Computed values

compound; space group; functional; theoretical bandgap energy [eV]
V3CrO10; P-4m2; DFT-HSE06; 0.4
Ga3Co8Mn4Si; R-3m; DFT-r2SCAN; 0.0
Cu2CaO4; Pbcm; GW (G0W0@r²SCAN); 1.9
Ti2La3O4N3; I-4m2; DFT-r2SCAN; 1.4